* Ba8PtN2 [C2/c]: r²SCAN+rVV10 Ba 5d partial density of states at the Fermi level per eV per Ba atom 0.46, Pt 5d partial density of states at the Fermi level per eV per Pt atom 0.036, N 2p partial density of states at the Fermi level per eV per N atom 0.11
* Ge12Si17P3 [P1]: r2SCAN Ge 4s partial density of states at the Fermi level per eV per Ge atom 0.066, Ge 4p partial density of states at the Fermi level per eV per Ge atom 0.094, Si 3p partial density of states at the Fermi level per eV per Si atom 0.12, P 3p partial density of states at the Fermi level per eV per P atom 0.11
* MoCr2Ga [P4_2/mmc]: r2SCAN Mo 4d partial density of states at the Fermi level per eV per Mo atom 0.63, Cr 3d partial density of states at the Fermi level per eV per Cr atom 0.55, Ga 4s partial density of states at the Fermi level per eV per Ga atom 0.019, Ga 4p partial density of states at the Fermi level per eV per Ga atom 0.16
* Ca6LaZn2 [C2/m]: r2SCAN Ca 3d partial density of states at the Fermi level per eV per Ca atom 0.70, La 5d partial density of states at the Fermi level per eV per La atom 1.27, La 4f partial density of states at the Fermi level per eV per La atom 0.15, Zn 3d partial density of states at the Fermi level per eV per Zn atom 0.009
* SrCa2RhIn [P4/mmm]: r2SCAN Sr 4d partial density of states at the Fermi level per eV per Sr atom 0.52, Ca 3d partial density of states at the Fermi level per eV per Ca atom 0.21, Rh 4d partial density of states at the Fermi level per eV per Rh atom 0.41, In 5s partial density of states at the Fermi level per eV per In atom 0.020, In 5p partial density of states at the Fermi level per eV per In atom 0.68
* CrMnAs2 [P-3m1]: r2SCAN Cr 3d partial density of states at the Fermi level per eV per Cr atom 0.37, Mn 3d partial density of states at the Fermi level per eV per Mn atom 0.31, As 4s partial density of states at the Fermi level per eV per As atom 0.040, As 4p partial density of states at the Fermi level per eV per As atom 0.28
* LaIr2SnGe [P4/nmm]: r2SCAN Ge 4p partial density of states at the Fermi level per eV per Ge atom 0.54
* Sr2Rh4IrSn3 [P-4m2]: r2SCAN Sr 4d partial density of states at the Fermi level per eV per Sr atom 0.34, Rh 4d partial density of states at the Fermi level per eV per Rh atom 0.57, Ir 5d partial density of states at the Fermi level per eV per Ir atom 1.55, Sn 5s partial density of states at the Fermi level per eV per Sn atom 0.065, Sn 5p partial density of states at the Fermi level per eV per Sn atom 0.30
* NbNi6Zn [P4/mmm]: r2SCAN Nb 4d partial density of states at the Fermi level per eV per Nb atom 0.21, Ni 3d partial density of states at the Fermi level per eV per Ni atom 0.60, Zn 3d partial density of states at the Fermi level per eV per Zn atom 0.008
* NbPd2Cu [I4/mmm]: r2SCAN Nb 4d partial density of states at the Fermi level per eV per Nb atom 1.32, Pd 4d partial density of states at the Fermi level per eV per Pd atom 0.19, Cu 3d partial density of states at the Fermi level per eV per Cu atom 0.10
* LaNi4Ga8 [I4/mmm]: r2SCAN La 5d partial density of states at the Fermi level per eV per La atom 0.46, La 4f partial density of states at the Fermi level per eV per La atom 0.083, Ni 3d partial density of states at the Fermi level per eV per Ni atom 0.53, Ga 4s partial density of states at the Fermi level per eV per Ga atom 0.050, Ga 4p partial density of states at the Fermi level per eV per Ga atom 0.17
* Bi2NiTeO8 [Cmmm]: r²SCAN+U Bi 6s partial density of states at the Fermi level per eV per Bi atom 0.32, Bi 6p partial density of states at the Fermi level per eV per Bi atom 0.014, Ni 3d partial density of states at the Fermi level per eV per Ni atom 0.064, Te 5s partial density of states at the Fermi level per eV per Te atom 0.013, Te 5p partial density of states at the Fermi level per eV per Te atom 0.036, O 2p partial density of states at the Fermi level per eV per O atom 0.19